{"compound": "monoclinic Cd₂Ge₂AsP₂Sb", "space_group": "C2", "system": "on the lattice of Cd2Sn2AsP2Sb", "method": "optB86b-vdW", "theoretical band gap [eV]": 0.00}
{"compound": "BaSnSSe", "space_group": "Pmm2", "method": "B3LYP", "theoretical band gap [eV]": 1.32}
{"compound": "orthorhombic HgZn₃S₂Se₂", "space_group": "Pmm2", "method": "PBE0", "theoretical band gap [eV]": 2.31}
{"compound": "aluminium antimonide", "system": "+1.5% biaxial strain in the (110) plane, other dimensions held", "method": "DD-PBE0", "theoretical band gap [eV]": 1.57, "experiment": "unstrained AlSb (F-43m): band gap = 1.63 eV (300 K, bulk)"}
{"compound": "rhombohedral BeZnS₂", "space_group": "R3m", "method": "PBEsol+D3", "theoretical band gap [eV]": 2.74}
{"compound": "KClF6", "space_group": "R-3", "system": "+1.5% uniaxial strain along [11-20]", "method": "DFT (PBEsol)", "theoretical band gap [eV]": 3.32}
{"compound": "rhombohedral Li₄NI", "space_group": "R-3m", "method": "DD-RSH-CAM", "theoretical band gap [eV]": 3.30}
{"compound": "beta-beryllium monoxide", "system": "at 10 GPa", "method": "HSEsol", "theoretical band gap [eV]": 9.36, "experiment": "BeO (P63mc) at ambient pressure: band gap = 10.6 eV"}